| Crystal | Space group | Case | Method | d_min(Os–X) at the site nearest the fault plane, X = any neighboring atom [angstrom] | Nearest-neighbor distance of Os far from the fault [angstrom] | Relaxation volume far from the fault [Å³] |
|---|---|---|---|---|---|---|
| Zr | P63/mmc | Os on Zr's site at the I2 stacking fault on (0001) | r²SCAN | 2.724 | 2.684 | -10.5 |